First-principles data

Ca4PAsBr2 in P2/m was studied in PET-OMAD-S (machine-learned potential), where its volume equals 27 Å³ per atom.
Within PET-OMat-S (machine-learned potential), hexagonal Na<sub>2</sub>K<sub>4</sub>PSb in P-6m2, No. 187 is found to have a volume of 35 Å³ per atom.
cubic Sc<sub>3</sub>CPb in Pm-3m, No. 221 was studied in DFT (PBEsol), where its density of states within about 0.2 eV of the Fermi level equals 0.504 states/eV per atom, its shear modulus (Hill average) equals 82.87 GPa, its Young's modulus (Hill average) equals 196.8 GPa, its elastic constant C11 equals 229.8 GPa, its elastic constant C12 equals 42.61 GPa and its elastic constant C44 equals 76.40 GPa.
Within PET-OMat-S (machine-learned potential), monoclinic ZrHf<sub>2</sub>S<sub>2</sub>Se<sub>2</sub>Te<sub>2</sub> in C2/m, No. 12 (remark: doubtful: it includes the strain energy of another functional's geometry) is found to have an energy of mixing from Hf3S2Se2Te2 and Zr3S2Se2Te2 in the C2/m structure of -9.032 meV/atom.
Rh4Ga3Ge in P4/mmm was studied in SevenNet-l3i5 (machine-learned potential), where its bulk modulus equals 175 GPa.
Within hybrid DFT (HSE06), rhombohedral NbSrO<sub>3</sub> in R-3c, No. 167 is found to have a calculated band gap of 0.0 eV.
Within SevenNet-0 (machine-learned potential), orthorhombic PtPdRu<sub>2</sub>O<sub>8</sub> in Immm, No. 71 (remark: doubtful: the cell and its end members may not have kept one structure) is found to have an energy of mixing from RuPdO4 and RuPtO4 in the Cmmm structure of -8.071 meV/atom.
hexagonal Cu<sub>5</sub>Ag in P-62m, No. 189 was studied in WC, where its density of states within about 0.2 eV of the Fermi level equals 0.318 states/eV per atom.
Within DFT (PBEsol), tetragonal InAsO<sub>4</sub> in I4<sub>1</sub>/amd, No. 141 is found to have a static dielectric constant of 11.
Within N12, rhombohedral PbPtF<sub>6</sub> in R-3, No. 148 is found to have a hole mass (harmonic mean over directions) of 2.187 m_e.
Within PET-OMAD-S (machine-learned potential), monoclinic SnCdAg<sub>2</sub>S<sub>4</sub> in Pm, No. 6 is found to have a volume of 24 Å³ per atom.
NaLi2TaSSe3 in Cm was studied in DFT (PBEsol), where its formation energy equals -1.0 eV per atom.
SrAgO2 in C2/m (+2.4% uniaxial strain along [001]) was studied in DFT (PBEsol) (remark: doubtful), where its mean electronic relative permittivity equals 10.66 and its long-wavelength refractive index (mean over directions) equals 3.266.
Within DFT (r2SCAN), trigonal Ta<sub>2</sub>CO in P-3m1, No. 164 is found to have a volume of 11 Å³ per atom.
PbSb2O6-type CaSb2O6 in P-31m (-1.5% biaxial strain in the (0001) plane) was studied in rev-vdW-DF2, where its hole mass (harmonic mean over directions) equals 3.328 m_e, its energy relative to the unstrained cell equals 6.034 meV/atom and its mean in-plane stress, positive in tension equals -4.631 GPa.
Within DFT (PBEsol), CdHgZn5Te7 in R3m is found to have a lowest optical phonon at the zone centre (negative if imaginary) of 17.76 cm⁻¹.